Simulation summary

| Formula | Symmetry | Theory | a-axis length [Å] | c lattice constant [Å] | ρ_calc [g/cm3] | Mean distance to the closest neighbouring atom [Å] |
|---|---|---|---|---|---|---|
| Zr2ScN | P63/mmc | DFT-PBEsol | 3.244 | 15.68 | 5.610 | 2.506 |